First-principles data

With r2SCAN meta-GGA, we obtain for Ir5Sc2B2P in No. 127 a states at Fermi level with spin-orbit coupling of 0.22 per eV per atom and a cohesive energy with spin-orbit coupling of 6.37 eV/atom. With r2SCAN+rVV10, we obtain for Sr3AsP in No. 15 a distance to the next valence band of 0.10 eV. With r2SCAN meta-GGA, we obtain for CaRhIn in P-62m an energy of formation of -0.59 eV per atom. Calculations on D022 InPd3 with r2SCAN meta-GGA yield a volume of 16.0 Å³ per atom. With r2SCAN+rVV10, we obtain for MoTeS in P63mc an electron mass (in the ab plane) of 0.63 m_e and an electron mass (along c) of 0.61 m_e. Calculations on V2MnO4 in No. 88 with r2SCAN+U yield an elastic constant (C11) of 274 GPa, an elastic constant (C12) of 122 GPa, an elastic constant (C13) of 146 GPa, an elastic constant (C33) of 207 GPa, an elastic constant (C44) of 74.1 GPa and an elastic constant (C66) of 47.5 GPa. Calculations on ZnIrTi in No. 164 with r2SCAN meta-GGA yield a mean interband ε2 from 800 to 2500 nm of 35. With r2SCAN+rVV10, we obtain for K2Ge3Te5 in No. 12 a mean Bader charge (K) of 0.80 e, a mean Bader charge (Ge) of 0.43 e and a mean Bader charge (Te) of -0.58 e. Calculations on Cs2CrH4F10 in P21/c with r2SCAN+U yield a magnetisation of 0.094 T. With r2SCAN meta-GGA, we obtain for FeMnTiHf in No. 99 an interband ε2 (0.5 eV) of 38, an interband ε2 (0.75 eV) of 27, an interband ε2 (1 eV) of 21, an interband ε2 (1.25 eV) of 21, an interband ε2 (1.5 eV) of 17 and an interband ε2 (2 eV) of 14. Calculations on MgB12C2 in No. 74 with r2SCAN meta-GGA yield a hole mass (along b) of 0.67 m_e, a hole mass (along c) of 1.1 m_e and a hole mass (along a) of 1.5 m_e. Calculations on PtCrTi2N in No. 123 with r2SCAN meta-GGA yield a states at the Fermi level of 0.52 per eV per atom.